α-cristobalite-type SiO<sub>2</sub>(101) with 4.9 CH<sub>3</sub>/nm² attached to surface silicon atoms, N atom (in F2N; bonded to 2 F, and to C of the surface) of reacted NF3 (split into CH3F2N (with CH3 from the slab, with no bond to the surface) and F (on Si)), coverage 0.61 per nm²
functional: HSE06 ΔSCF on r2SCAN+rVV10 geometries
remark: not checked against measurements; other products may be lower; less sure, as electrons probably drifted into a level that the hole pulls down
N 1s CLS relative to N coordinated to 3 F in an isolated NF<sub>3</sub> molecule: -5.03 eV